Computed values

With HSE06, we obtain for the F dopant at the O site of amorphous Ga-Zn-O with cation ratio Ga:Zn = 1:5 (O site, originally CN = 3 with r(O–Zn) = 1.88, 1.90 Å and r(O–Ga) = 1.98 Å) (remark: a learned potential made the glass; not checked against measurements; one site in one model) a (+/-) transition level below the conduction band of -0.89 eV.